DFT results

| Formula | Space group | Theory | Calculated bandgap energy [eV] |
|---|---|---|---|
| Fe2Se3O9 | P6_3/m | r²SCAN | 2.0 |